Simulation summary

Within PBEsol with spin–orbit coupling, In₄Sb₃Se [I-42m] is found to have a room-temperature resistivity of 53.0 μΩ cm.
Within r2SCAN meta-GGA, AgAuF₄ [I4/mcm] (at 300 K) is found to have a 50% thermal conductivity accumulation frequency of 35 cm^-1 and a 90% thermal conductivity accumulation frequency of 112 cm^-1.
Mobile holes (h⁺) in PtS₄F [P-1] was studied in r2SCAN with spin–orbit coupling, where its Seebeck coefficient α for a doping density of 1e+18/cm³ at 600 K equals 686 uV/K, its Seebeck coefficient α for a doping density of 1e+19/cm³ at 600 K equals 488 uV/K, its Seebeck coefficient α for a doping density of 1e+20/cm³ at 600 K equals 296 uV/K and its Seebeck coefficient α for a doping density of 1e+21/cm³ at 600 K equals 128 uV/K.
Within r2SCAN+U, TmCrTeO6 [P-31c] is found to have a r.m.s. amplitude of thermal vibration of Tm along the c-axis at T = 298 K of 0.058 angstrom, an rms vibrational amplitude of thulium in a direction perpendicular to c at 298 K of 0.066 angstrom, a r.m.s. amplitude of thermal vibration of Cr along the c-axis at T = 298 K of 0.066 angstrom, an rms vibrational amplitude of chromium in a direction perpendicular to c at 298 K of 0.053 angstrom, a r.m.s. amplitude of thermal vibration of Te along the c-axis at T = 298 K of 0.057 angstrom and an rms vibrational amplitude of tellurium in a direction perpendicular to c at 298 K of 0.049 angstrom.